DFT results

formula, system, functional, remark, "core-level N 1s binding energy (from the vacuum level of the adsorbate-free surface, calibrated to one measured line) [eV]"
"hydroxylated β-Ga2O3(010), with 5.8 terminal OH and 5.8 bridging OH per nm²", "N atom (in H3N2; bonded to 2 H and N; accepting an H bond from O, donating an H bond to O) of the adsorbed product of the step OH* + N2H4 → NHNH2* + H2O, coverage 0.73 per nm²", PBEsol ΔSCF on r2SCAN+rVV10 geometries, "its lab check passed, but had no case like this; the product may have lower forms", 404.72